At the PBEsol level, ordered SnS0.2Se0.2Te0.6 [No. 8] (remark: without LO-TO splitting) shows a highest phonon wavenumber at q = 0 (without LO–TO splitting) of 190 1/cm.
According to PBE0, chalcopyrite zinc tin nitride has a theoretical band-gap energy of 1.79 eV.
According to PET-MAD-S 1.6 (machine-learned potential), Zr2Ti3VC6 [P4/mmm] has a second-order elastic constant C44 of 147.2 GPa, a Poisson's ratio νH in the Hill approximation of 0.207, a longitudinal wave velocity of the polycrystalline aggregate of 8.926 km/s, a vt (polycrystal) of 5.424 km/s and a θD from the mean sound velocity of 799.7 K.
At the PBEsol level, CsLi2P [No. 59] shows a VRH shear modulus G of 12.83 GPa, a Young's modulus E in the Hill approximation of 32.20 GPa, a Poisson's ratio νH in the Hill approximation of 0.255, a longitudinal wave velocity of the polycrystalline aggregate of 3.578 km/s and a vt (polycrystal) of 2.051 km/s.
At the HSE06 level, LiYAuIn [No. 216] shows a theoretical band-gap energy of 0.19 eV.
At the HSE12s level, SrCd2Bi2 [P-3m1] (remark: without LO-TO splitting) shows a highest phonon wavenumber at q = 0 (without LO–TO splitting) of 122 1/cm.
At the LAK level, CsCl-type ruthenium monoaluminide (+4.5% [001]/[110] shear strain) shows a DOS within ~0.2 eV of EF of 0.781 states/eV per atom, an average Fermi velocity of 5.605 10⁵ m/s, an E_strained − E_unstrained of 10.90 meV atom⁻¹ and a tangential stress of 5.700 GPa.
According to PBEsol, Cs2MoO2S2 [No. 15] (-3.6% equibiaxial strain in (001), other strain components zero) has an E_strained − E_unstrained of 10.22 meV atom⁻¹ and a mean in-plane stress (negative in compression) of -1.815 GPa.